At the r2SCAN level, FePa (#63) shows a G of 26 GPa and a Young's modulus of elasticity of 74 GPa. At the r2SCAN level, In3Sc3TeO12 (#146) shows a G of 75 GPa and a Young's modulus of elasticity of 197 GPa.